Calculated properties

With r²SCAN, we obtain for Pt1 Rh2 Sn1 in P4/mmm, No. 123 a plasma frequency of 4.76 eV, a rms Fermi velocity of 4.27 ×10⁵ m/s, a resistivity times mean free path of 9.62 ×10⁻¹⁶ Ω m², a lowest plasma frequency of 4.56 eV, a highest plasma frequency of 5.15 eV and a resistivity times mean free path along best axis of 8.51 ×10⁻¹⁶ Ω m².

Calculations on Mn1 O6 Tl3 in R-3, No. 148 with r²SCAN yield a plasma frequency of 1.91 eV, a rms Fermi velocity of 3.28 ×10⁵ m/s, a resistivity times mean free path of 50.6 ×10⁻¹⁶ Ω m², a lowest plasma frequency of 1.74 eV, a highest plasma frequency of 1.99 eV and a resistivity times mean free path along best axis of 46.1 ×10⁻¹⁶ Ω m².

Calculations on Ga1 Pt1 Zn1 in P4_2/mmc, No. 131 with r²SCAN yield a plasma frequency of 7.11 eV, a rms Fermi velocity of 9.59 ×10⁵ m/s, a resistivity times mean free path of 9.80 ×10⁻¹⁶ Ω m², a lowest plasma frequency of 7.01 eV, a highest plasma frequency of 7.16 eV and a resistivity times mean free path along best axis of 9.46 ×10⁻¹⁶ Ω m².

With r²SCAN, we obtain for Rh1 Ru5 in Cm, No. 8 a plasma frequency of 7.16 eV, a rms Fermi velocity of 5.67 ×10⁵ m/s, a resistivity times mean free path of 5.75 ×10⁻¹⁶ Ω m², a lowest plasma frequency of 6.29 eV, a highest plasma frequency of 7.76 eV and a resistivity times mean free path along best axis of 5.10 ×10⁻¹⁶ Ω m².

With r2SCAN+rVV10, we obtain for La2 Rh1 Se1 in Cmcm, No. 63 a plasma frequency of 3.43 eV, a rms Fermi velocity of 3.93 ×10⁵ m/s, a resistivity times mean free path of 18.7 ×10⁻¹⁶ Ω m², a lowest plasma frequency of 1.27 eV, a highest plasma frequency of 4.25 eV and a resistivity times mean free path along best axis of 12.8 ×10⁻¹⁶ Ω m².

With r²SCAN, we obtain for LaPdAg in Pnma a plasma frequency of 3.32 eV, a rms Fermi velocity of 4.53 ×10⁵ m/s, a resistivity times mean free path of 21.7 ×10⁻¹⁶ Ω m², a lowest plasma frequency of 2.90 eV, a highest plasma frequency of 3.65 eV and a resistivity times mean free path along best axis of 17.8 ×10⁻¹⁶ Ω m².

With r²SCAN, we obtain for Ir2 Mg8 Ni1 in C2/m, No. 12 a plasma frequency of 4.79 eV, a rms Fermi velocity of 5.78 ×10⁵ m/s, a resistivity times mean free path of 13.8 ×10⁻¹⁶ Ω m², a lowest plasma frequency of 4.35 eV, a highest plasma frequency of 5.01 eV and a resistivity times mean free path along best axis of 13.0 ×10⁻¹⁶ Ω m².

Calculations on Y2Cu16Zn in R3m with r²SCAN yield a plasma frequency of 4.67 eV, a rms Fermi velocity of 4.88 ×10⁵ m/s, a resistivity times mean free path of 11.7 ×10⁻¹⁶ Ω m², a lowest plasma frequency of 4.50 eV, a highest plasma frequency of 5.00 eV and a resistivity times mean free path along best axis of 10.6 ×10⁻¹⁶ Ω m².

With r²SCAN, we obtain for Ca2Pd4Ga3Si in P-4m2 a plasma frequency of 4.56 eV, a rms Fermi velocity of 5.28 ×10⁵ m/s, a resistivity times mean free path of 13.6 ×10⁻¹⁶ Ω m², a lowest plasma frequency of 3.82 eV, a highest plasma frequency of 4.89 eV and a resistivity times mean free path along best axis of 11.1 ×10⁻¹⁶ Ω m².

With r2SCAN+rVV10, we obtain for Ba2 Ca1 Sb4 Sn2 in C2/m, No. 12 a plasma frequency of 2.71 eV, a rms Fermi velocity of 5.45 ×10⁵ m/s, a resistivity times mean free path of 41.7 ×10⁻¹⁶ Ω m², a lowest plasma frequency of 1.47 eV, a highest plasma frequency of 3.34 eV and a resistivity times mean free path along best axis of 29.2 ×10⁻¹⁶ Ω m².

With r²SCAN, we obtain for Au1 Pd5 Y2 in I4/mmm, No. 139 a plasma frequency of 4.20 eV, a rms Fermi velocity of 8.10 ×10⁵ m/s, a resistivity times mean free path of 23.5 ×10⁻¹⁶ Ω m², a lowest plasma frequency of 4.19 eV, a highest plasma frequency of 4.23 eV and a resistivity times mean free path along best axis of 23.3 ×10⁻¹⁶ Ω m².

Calculations on SrMgCuZn2 in Imm2 with r²SCAN yield a plasma frequency of 6.03 eV, a rms Fermi velocity of 7.37 ×10⁵ m/s, a resistivity times mean free path of 10.7 ×10⁻¹⁶ Ω m², a lowest plasma frequency of 5.72 eV, a highest plasma frequency of 6.24 eV and a resistivity times mean free path along best axis of 9.70 ×10⁻¹⁶ Ω m².

With r2SCAN+rVV10, we obtain for Y5SnTe4 in I4/m a plasma frequency of 4.21 eV, a rms Fermi velocity of 6.67 ×10⁵ m/s, a resistivity times mean free path of 19.5 ×10⁻¹⁶ Ω m², a lowest plasma frequency of 4.00 eV, a highest plasma frequency of 4.60 eV and a resistivity times mean free path along best axis of 16.6 ×10⁻¹⁶ Ω m².

Calculations on YMgTl in P-62m with r²SCAN yield a plasma frequency of 1.43 eV, a rms Fermi velocity of 4.58 ×10⁵ m/s, a resistivity times mean free path of 117 ×10⁻¹⁶ Ω m², a lowest plasma frequency of 1.09 eV, a highest plasma frequency of 1.93 eV and a resistivity times mean free path along best axis of 66.4 ×10⁻¹⁶ Ω m².

Calculations on As2 Si2 Ta1 Ti1 in P4mm, No. 99 with r²SCAN yield a plasma frequency of 3.62 eV, a rms Fermi velocity of 5.23 ×10⁵ m/s, a resistivity times mean free path of 20.8 ×10⁻¹⁶ Ω m², a lowest plasma frequency of 2.07 eV, a highest plasma frequency of 4.18 eV and a resistivity times mean free path along best axis of 15.8 ×10⁻¹⁶ Ω m².

With r²SCAN, we obtain for B1 Ge1 La1 Rh3 in Cmcm, No. 63 a plasma frequency of 2.53 eV, a rms Fermi velocity of 3.83 ×10⁵ m/s, a resistivity times mean free path of 30.5 ×10⁻¹⁶ Ω m², a lowest plasma frequency of 2.08 eV, a highest plasma frequency of 2.78 eV and a resistivity times mean free path along best axis of 25.1 ×10⁻¹⁶ Ω m².

Calculations on Sc2IrAgC in P4/mmm with r²SCAN yield a plasma frequency of 3.41 eV, a rms Fermi velocity of 6.08 ×10⁵ m/s, a resistivity times mean free path of 27.0 ×10⁻¹⁶ Ω m², a lowest plasma frequency of 3.35 eV, a highest plasma frequency of 3.44 eV and a resistivity times mean free path along best axis of 26.6 ×10⁻¹⁶ Ω m².

With r²SCAN, we obtain for Ag4 Sc11 Zn9 in Cmmm, No. 65 a plasma frequency of 3.13 eV, a rms Fermi velocity of 3.17 ×10⁵ m/s, a resistivity times mean free path of 17.2 ×10⁻¹⁶ Ω m², a lowest plasma frequency of 2.55 eV, a highest plasma frequency of 3.99 eV and a resistivity times mean free path along best axis of 11.6 ×10⁻¹⁶ Ω m².

With r²SCAN, we obtain for PtZn5 in Cmmm a plasma frequency of 7.68 eV, a rms Fermi velocity of 11.5 ×10⁵ m/s, a resistivity times mean free path of 10.1 ×10⁻¹⁶ Ω m², a lowest plasma frequency of 7.31 eV, a highest plasma frequency of 8.23 eV and a resistivity times mean free path along best axis of 9.43 ×10⁻¹⁶ Ω m².

Calculations on YRu2Zn2C in P4/mmm with r²SCAN yield a plasma frequency of 4.24 eV, a rms Fermi velocity of 5.20 ×10⁵ m/s, a resistivity times mean free path of 14.9 ×10⁻¹⁶ Ω m², a lowest plasma frequency of 3.77 eV, a highest plasma frequency of 4.45 eV and a resistivity times mean free path along best axis of 13.2 ×10⁻¹⁶ Ω m².

With r²SCAN, we obtain for C2 Ga2 Mo1 Ta3 in P3m1, No. 156 a plasma frequency of 4.52 eV, a rms Fermi velocity of 5.35 ×10⁵ m/s, a resistivity times mean free path of 14.3 ×10⁻¹⁶ Ω m², a lowest plasma frequency of 2.25 eV, a highest plasma frequency of 5.31 eV and a resistivity times mean free path along best axis of 10.7 ×10⁻¹⁶ Ω m².

With r²SCAN, we obtain for Ba1 Rh2 Zn1 in R3m, No. 160 a plasma frequency of 2.88 eV, a rms Fermi velocity of 2.72 ×10⁵ m/s, a resistivity times mean free path of 23.5 ×10⁻¹⁶ Ω m², a lowest plasma frequency of 1.69 eV, a highest plasma frequency of 3.32 eV and a resistivity times mean free path along best axis of 16.9 ×10⁻¹⁶ Ω m².

Calculations on Ag2 O4 Te1 in C2/m, No. 12 with r²SCAN yield a plasma frequency of 0.60 eV, a rms Fermi velocity of 1.91 ×10⁵ m/s, a resistivity times mean free path of 366 ×10⁻¹⁶ Ω m², a lowest plasma frequency of 0.52 eV, a highest plasma frequency of 0.70 eV and a resistivity times mean free path along best axis of 281 ×10⁻¹⁶ Ω m².

With r²SCAN, we obtain for Hf1 Mg5 Pt6 in Cmmm, No. 65 a plasma frequency of 5.39 eV, a rms Fermi velocity of 8.92 ×10⁵ m/s, a resistivity times mean free path of 15.9 ×10⁻¹⁶ Ω m², a lowest plasma frequency of 3.74 eV, a highest plasma frequency of 7.29 eV and a resistivity times mean free path along best axis of 8.85 ×10⁻¹⁶ Ω m².

Calculations on Al1 Nb2 Sb3 in P-4m2, No. 115 with r²SCAN yield a plasma frequency of 1.78 eV, a rms Fermi velocity of 3.66 ×10⁵ m/s, a resistivity times mean free path of 60.1 ×10⁻¹⁶ Ω m², a lowest plasma frequency of 1.58 eV, a highest plasma frequency of 1.88 eV and a resistivity times mean free path along best axis of 53.4 ×10⁻¹⁶ Ω m².

Calculations on Cd1 Pd5 in Cmmm, No. 65 with r²SCAN yield a plasma frequency of 4.83 eV, a rms Fermi velocity of 3.59 ×10⁵ m/s, a resistivity times mean free path of 10.2 ×10⁻¹⁶ Ω m², a lowest plasma frequency of 4.12 eV, a highest plasma frequency of 5.44 eV and a resistivity times mean free path along best axis of 8.01 ×10⁻¹⁶ Ω m².

With r²SCAN, we obtain for Tb5 Tl3 in I4/mcm, No. 140 a plasma frequency of 1.30 eV, a rms Fermi velocity of 1.85 ×10⁵ m/s, a resistivity times mean free path of 59.6 ×10⁻¹⁶ Ω m², a lowest plasma frequency of 1.25 eV, a highest plasma frequency of 1.40 eV and a resistivity times mean free path along best axis of 51.9 ×10⁻¹⁶ Ω m².

Calculations on Ba8 Ge1 In2 in C2/m, No. 12 with r²SCAN yield a plasma frequency of 1.09 eV, a rms Fermi velocity of 2.49 ×10⁵ m/s, a resistivity times mean free path of 112 ×10⁻¹⁶ Ω m², a lowest plasma frequency of 0.98 eV, a highest plasma frequency of 1.25 eV and a resistivity times mean free path along best axis of 92.7 ×10⁻¹⁶ Ω m².

Calculations on Mg1 Pt1 Te2 in Immm, No. 71 with r2SCAN+rVV10 yield a plasma frequency of 1.53 eV, a rms Fermi velocity of 4.58 ×10⁵ m/s, a resistivity times mean free path of 101 ×10⁻¹⁶ Ω m², a lowest plasma frequency of 1.03 eV, a highest plasma frequency of 1.84 eV and a resistivity times mean free path along best axis of 73.0 ×10⁻¹⁶ Ω m².

With r²SCAN, we obtain for Ag1 K2 Pd3 in R-3m, No. 166 a plasma frequency of 3.52 eV, a rms Fermi velocity of 5.77 ×10⁵ m/s, a resistivity times mean free path of 23.8 ×10⁻¹⁶ Ω m², a lowest plasma frequency of 2.43 eV, a highest plasma frequency of 3.96 eV and a resistivity times mean free path along best axis of 18.6 ×10⁻¹⁶ Ω m².

With r²SCAN, we obtain for Cr1 F1 Sb2 in I4/mmm, No. 139 a plasma frequency of 3.48 eV, a rms Fermi velocity of 6.20 ×10⁵ m/s, a resistivity times mean free path of 26.7 ×10⁻¹⁶ Ω m², a lowest plasma frequency of 2.78 eV, a highest plasma frequency of 3.78 eV and a resistivity times mean free path along best axis of 23.4 ×10⁻¹⁶ Ω m².

With r²SCAN, we obtain for Co3Rh4 in I4/mmm a plasma frequency of 6.44 eV, a rms Fermi velocity of 4.61 ×10⁵ m/s, a resistivity times mean free path of 6.31 ×10⁻¹⁶ Ω m², a lowest plasma frequency of 5.14 eV, a highest plasma frequency of 7.00 eV and a resistivity times mean free path along best axis of 5.19 ×10⁻¹⁶ Ω m².